Computed values

## amorphous InGaZnO4 of low density (5.24 g/cm³), In atom (with a share of the trapped electrons; neighbours O at 2.20 and 2.57 Å; nearest metal In at 3.46 Å; 2.91 Å from the defect) at interstitial H (charge -1; as a hydroxyl; nearest metals Zn at 2.4 Å, Zn at 2.4 Å, Ga at 2.6 Å, In at 2.9 Å and In at 3.5 Å)
r2SCAN ΔSCF results
remark: not checked against measurements; a learned potential made the glass; it may ionize in a larger cell; metals trap two of the electrons, and in HSE06 such forms are almost never as stable as charge +1; without the cell's charged background, about 0.2 eV higher per unit of positive charge
In 3d core-level shift (CLS) from the mean In binding energy in the pristine film: -0.61 eV